DFT results

At the ωB97M-V//ωB97X-D3(BJ) level, the gas-phase reaction InH2Br⁻ → InH2 + Br⁻ (remark: not checked against measurements) shows a dissociation energy at 0 K of 1.50 eV. According to ωB97M-V//ωB97X-D3(BJ), the gas-phase dissociation Nb(NtBu)F3⁺ → NbF3⁺ + NtBu (remark: not checked against measurements) has a dissociation energy at 0 K of 4.45 eV. According to ωB97M-V//ωB97X-D3(BJ), the gas-phase dissociation GeMe2Cl2⁻ → GeMeCl2 + CH3⁻ (remark: not checked against measurements) has a dissociation energy at 0 K of 3.97 eV. According to ωB97M-V//ωB97X-D3(BJ), the gas-phase dissociation AsMe3⁺ → AsMe2 + CH3⁺ (remark: not checked against measurements) has a dissociation energy at 0 K of 4.52 eV. According to ωB97M-V//ωB97X-D3(BJ), the gas-phase dissociation MoCl5(NH2)⁺ (rearranged) → MoCl4(NH2)⁺ + Cl (remark: not checked against measurements) has a dissociation energy at 0 K of 1.61 eV. According to ωB97M-V//ωB97X-D3(BJ), loss of neutral CF3 from Si(CF3)Cl3⁻ to form SiCl3⁻ in the gas phase (remark: not checked against measurements) has a dissociation energy at 0 K of 1.54 eV. According to ωB97M-V//ωB97X-D3(BJ), the gas-phase dissociation SiCl3Br⁺ → SiCl3 + Br⁺ (remark: not checked against measurements) has a dissociation energy at 0 K of 4.83 eV. At the ωB97M-V//ωB97X-D3(BJ) level, the gas-phase dissociation InMe(OH)⁺ → In(OH) + CH3⁺ (remark: not checked against measurements) shows a dissociation energy at 0 K of 3.75 eV. According to ωB97M-V//ωB97X-D3(BJ), the gas-phase dissociation CuCl(vtms)⁺ (rearranged) → Cu(vtms) + Cl⁺ (vtms: vinyltrimethylsilane) (remark: not checked against measurements; the double hybrid and the other functionals disagree) has a dissociation energy at 0 K of 9.37 eV. At the ωB97M-V//ωB97X-D3(BJ) level, the gas-phase dissociation Cu(NH2)(acac)⁻ → Cu(acac)⁻ + NH2 (acac: acetylacetonato) (remark: not checked against measurements; the double hybrid and the other functionals disagree) shows a dissociation energy at 0 K of 3.59 eV. At the ωB97M-V//ωB97X-D3(BJ) level, the gas-phase dissociation TaCl3(OMe)⁺ → TaCl2(OMe) + Cl⁺ (remark: not checked against measurements; spin-contaminated) shows a dissociation energy at 0 K of 10.70 eV. According to ωB97M-V//ωB97X-D3(BJ), AlHI⁻(g) → AlI⁻(g) + H(g) (remark: not checked against measurements) has a dissociation energy at 0 K of 3.01 eV. At the ωB97M-V//ωB97X-D3(BJ) level, the gas-phase dissociation GeCl3(NSi2H6)⁻ → GeCl2(NSi2H6) + Cl⁻ (remark: not checked against measurements) shows a dissociation energy at 0 K of 2.02 eV. At the ωB97M-V//ωB97X-D3(BJ) level, Rh(CO)(NO)⁺ formation via neutral loss of CO from Rh(CO)2(NO)⁺ in the gas phase (remark: not checked against measurements; unsure, as CCSD(T) disagrees; the double hybrid and the other functionals disagree) shows a dissociation energy at 0 K of 1.25 eV. According to ωB97M-V//ωB97X-D3(BJ), Mg(NH2)⁺ formation via neutral loss of NH2 from Mg(NH2)2⁺ in the gas phase (remark: not checked against measurements) has a dissociation energy at 0 K of 2.11 eV. At the ωB97M-V//ωB97X-D3(BJ) level, the gas-phase dissociation SiMe3(NEtMe)⁺ → SiMe3 + NEtMe⁺ (rearranged) (remark: not checked against measurements) shows a dissociation energy at 0 K of 1.86 eV.